Calculated properties

r2SCAN+SOC run on GaZn2Nb in P4/mmm, No. 123, neutral V_Ga defect, 32-atom cell finished: density of electronic states g(E) within roughly 0.4 eV on either side of the Fermi level = 0.269 states/eV per atom